Computed values

We ran DFT-r2SCAN on La2Si3O9 [P63/m] (remark: without LO-TO splitting) and found that its highest Γ-point phonon frequency is 1079 1/cm.

We ran DFT-HSE06 on Sc2GeO5 [C2/c] (remark: without LO-TO splitting) and found that its highest Γ-point phonon frequency is 858 1/cm.

When Y3U2O10 [C2/m] is calculated with DFT-r2SCAN (remark: without LO-TO splitting), the highest Γ-point phonon frequency is 647 1/cm.

When RbY(SeO4)2 [I-4] is calculated with DFT-r2SCAN (remark: without LO-TO splitting), the highest Γ-point phonon frequency is 861 1/cm.

We ran DFT-HSE06 on Sc3Ga5O12 [Ia-3d] (remark: without LO-TO splitting) and found that its highest Γ-point phonon frequency is 804 1/cm.

We ran DFT-HSE06 on Hf2ZrGeO8 [I-42m] (remark: without LO-TO splitting) and found that its highest Γ-point phonon frequency is 779 1/cm.